Simulation summary

* amorphous gallium zinc oxide with an atomic Ga:Zn ratio of 1:2, Zn atom (bonded to 4 O at 1.96 to 2.08 Å), non-defective cell, melt-quench realization 4: LAK on r2SCAN geometries (remark: such values missed their lab check; a learned potential made the glass; the sign means little, as η is near 1) ⁶⁷Zn C_Q -23.1 MHz
* monoclinic hafnium dioxide (P21/c), F–Sc complex (F_O–Sc_Hf), charge +1, spin 1/2, on the O site with 3 Hf at a mean 2.08 Å, about C1 symmetry, nucleus: Sc with 6 O at 2.09 to 2.21 Å and 1 F at 2.19 Å, part of the defect, 2.16 Å from the atom with the most spin: DD-PBE0 on HSE06 geometries (remark: not checked against measurements) ⁴⁵Sc quadrupolar coupling constant CQ -16.7 MHz
* one O atom on free-standing graphene with a four-atom hole (one C and its three neighbours) whose 6 rim atoms each carry one H: rev-vdW-DF2 on r2SCAN+rVV10 geometries (remark: r2SCAN+rVV10 missed the one such barrier measured; only between two bound sites, not for getting free; partly strain, at r2SCAN+rVV10's lattice constant) through-sheet diffusion barrier measured from the landing position 2.68 eV
* HCOO on CO-precovered Ru(10-15) (8.9 CO/nm²), lateral cell area: 1.35 nm²: RPBE//rev-vdW-DF2 (remark: the same calculation in rev-vdW-DF2 missed its lab check on clean surfaces; the search may have missed a lower arrangement of the layer) formation energy referenced to gas-phase H2O, CH4 and H2 2.40 eV, adsorption energy relative to that on the clean surface (positive = destabilized) 1.60 eV
* product complex for the gas-phase ligand-exchange reaction BH2Br + AlH3 → BH3 + AlH2Br, spin-zero state: ωB97X-D3(BJ) length of the B–Br bond that is cleaved in the reaction 3.79 Å, Mayer bond order (MBO) of the B–Br bond cleaved during the reaction 0.00, length of the Al–H bond that is cleaved in the reaction 1.75 Å, Mayer bond order (MBO) of the Al–H bond cleaved during the reaction 0.44, r_B–H (bond formed during the reaction) 1.29 Å, Mayer bond order of the B–H bond formed in the reaction 0.52
* acetic acid adsorbed on chlorinated α-Al2O3(0001), with 5.1 terminal Cl and 5.1 bridging OH per nm², 0.73 intact molecules per nm²: r2SCAN+rVV10 (remark: not checked against measurements) adsorption energy (negative if bound) -1.17 eV
* β-Si3N4(10-10) with 4.5 NH2 and 4.5 NH per nm², reaction N-H* + WF6 → N-WF5* + HF (first ligand exchange), 1.32 nm² cell: transition-state theory on rev-vdW-DF2//r2SCAN+rVV10 (remark: r2SCAN+rVV10 missed its lab check on barriers; other bonds change too) log10 reaction rate (s⁻¹ per free site, from the gas, 1 Torr, 200 °C) 3.1, log10 reaction rate (s⁻¹ per free site, from the gas, 1 Torr, 300 °C) 2.6, log10 reaction rate (s⁻¹ per free site, from the gas, 1 Torr, 400 °C) 2.4, base-10 log of the elementary-step rate constant, in s⁻¹, from the adsorbed initial state at 100 °C 3.6, base-10 log of the elementary-step rate constant, in s⁻¹, from the adsorbed initial state at 200 °C 5.6, base-10 log of the elementary-step rate constant, in s⁻¹, from the adsorbed initial state at 300 °C 7.0
* amorphous gallium zinc oxide with an atomic Ga:Zn ratio of 1:1, Ga atom (bonded to 4 O; 3.59 Å from the defect) at interstitial H (charge +1; as a hydroxyl; nearest metals Zn at 2.3 Å, Zn at 2.4 Å, Zn at 2.4 Å, Zn at 2.6 Å and Ga at 3.6 Å): LAK on r2SCAN geometries (remark: such values missed their lab check; a learned potential made the glass) NQCC C_Q for Ga-71 -26.8 MHz
* amorphous In-Zn oxide (In:Zn = 5:1), In atom (neighbours O at 2.07, 2.14, 2.17, 2.22 and 2.34 Å; H at 1.82 Å; nearest metal In at 3.17 Å; 1.82 Å from the defect) at interstitial H (charge -1; as H on metal; nearest metals In at 1.8 Å, In at 1.9 Å, Zn at 2.2 Å, Zn at 3.5 Å and In at 3.5 Å): HSE06 ΔSCF on r2SCAN geometries (remark: not checked against measurements; a learned potential made the glass; usually not the lowest form at this charge; without the cell's charged background, about 0.2 eV higher per unit of positive charge) In 3d core-level shift (CLS) from the mean In binding energy in the pristine film -0.44 eV
* oxidative addition Rh(acac)(CO) (g) + GeH4 (g) → RhH(GeH3)(acac)(CO) (g), acac: acetylacetonate: collision theory for hard spheres 5 Å across (remark: not checked against measurements; no saddle was found, and the real rate may be far lower; may be far slower at low pressure) upper bound on log10(k∞/cm³ molecule⁻¹ s⁻¹) at 100 °C -9.5, upper bound on log10(k∞/cm³ molecule⁻¹ s⁻¹) at 200 °C -9.5, upper bound on log10(k∞/cm³ molecule⁻¹ s⁻¹) at 300 °C -9.4, upper bound on log10(k∞/cm³ molecule⁻¹ s⁻¹) at 400 °C -9.4
* Ru2Al3 (I4/mmm), free-standing 0.44 nm diameter [110] nanowire, 5 atoms per repeat, as Al3Ru2, 300 K, current along the wire: r2SCAN (remark: not checked against measurements; magnetic here, unlike the bulk, perhaps spuriously; functionals differ widely on its moments; its moments gain little, and may vanish with more k-points) ballistic conductance 1.07 G₀, G_ballistic/A 0.532 ×10¹⁵ S/m², per-area ballistic conductance ratio (G/A)/(G/A)_bulk 1.04, conductivity normalised by its bulk value at the same constant τ 0.701, G↑/(G↑ + G↓) in the ballistic limit (↑ = majority spin) 47 %
* α-quartz silicon dioxide (P3221), vacancy–H complex (Vac_Si–H_i), spin-polarized, total moment 1 μB at charge state -2 and 0 μB at charge state -3, not the lowest-energy structure but a metastable one at charge state -3: HSE06 (remark: one charge is never the lowest (negative U); an unsure charge correction; the carrier changes its orbital on the way; one vibration describes it poorly; such barriers missed their lab check, and real ones can be far lower) classical barrier for electron capture at charge state -2 (configuration-coordinate diagram) 0.03 eV, Marcus-theory energy barrier to electron capture, initial charge -2 0.02 eV
* tetragonal (P42/nmc) Hf0.5Zr0.5O2 with Al on 6.25% of the cation sites and Ta on 6.25% of the cation sites, clamped to the polar phase's (001) plane at 0% biaxial strain, in its own lowest orientation, one quasi-random Hf14Zr14Al2Ta2O64 cell: r2SCAN+rVV10 (remark: the tetragonal cell is distorted, and is tetragonal only on average) crystal volume per cation-sublattice site 33.12 Å^3, σin-plane, mean (+ tensile, − compressive) -1.7 GPa
* cubic ZnS (F-43m) with Al on 3.12% of the Zn sites (8.0×10²⁰ cm⁻³), periodic array of neutral dopants, at the undoped r2SCAN lattice, no spin-orbit coupling: HSE06 on r2SCAN geometries (remark: this method missed its lab check) theoretical band-gap change ΔEg for jellium electron doping of the pure host to the same carrier concentration -0.094 eV
* bare (111)-oriented gold surface, ordered monolayer of the alkyne C8H6 (R-C≡CH → RCC* + ½ H2, R = phenyl), coverage 3.92 molecules nm⁻², 2 per surface cell: BEEF-vdW on rev-vdW-DF2 geometries (remark: this kind of calculation missed its lab check; such changes were mostly too negative; without the herringbone reconstruction) ΔΦ -1.62 eV
* α-Ga2O3 (R-3c) with Sn on 6.25% of the Ga sites (2.6×10²¹ cm⁻³), periodic array of neutral dopants, at the undoped r2SCAN lattice, no spin-orbit coupling: LAK on r2SCAN geometries (remark: not checked against measurements) Fermi energy referenced to the CBM (RBA, dopant-free host, same electron density) 1.784 eV, N(EF) of the undoped host with rigid bands filled to the same electron concentration 3e+21 per eV per cm³